First-principles data

[r2SCAN on r2SCAN+rVV10 geometries] clean TiN(100) surface, surface Ti atom (bonded to 5 N, and to Cl of the adsorbate; 0.1 Å above the adsorbate-free surface's top heavy atom; one of 2 alike) beside the adsorbed product of the step HfCl3* → HfCl2* + Cl* (earlier: HfCl4 dissociates at its bond to Cl), coverage = 0.86/nm2 (remark: the product may have lower forms): ground-state Bader charge of Ti = 1.94 e, Q_Bader of Ti (final state, incl. core-hole charge) = 1.56 e